Calculated properties

K3SbSe3 (space group P213)
functional: hybrid DFT (HSE06)
calculated band-gap energy: 3.10 eV

trigonal Ba3Ga3NbSi2O14 (space group P321)
functional: hybrid DFT (HSE06)
calculated band-gap energy: 5.25 eV

tetragonal CaNi31 (space group I4/mmm)
functional: DFT (r2SCAN)
calculated band-gap energy: 0.00 eV

monoclinic Y12Bi3PO28 (space group C2/m)
functional: r2SCANh
calculated band-gap energy: 2.71 eV

monoclinic Cu2GeTe2S (space group Cc)
functional: hybrid DFT (HSE06)
calculated band-gap energy: 0.48 eV

Zr3WN6 (space group Ia-3)
functional: DFT (r2SCAN)
calculated band-gap energy: 1.27 eV

tetragonal Pb2Cu4CdZnSe8 (space group P-42m)
functional: hybrid DFT (HSE06)
calculated band-gap energy: 0.00 eV

orthorhombic GeTe3 (space group Pmm2)
functional: hybrid DFT (HSE06)
calculated band-gap energy: 0.00 eV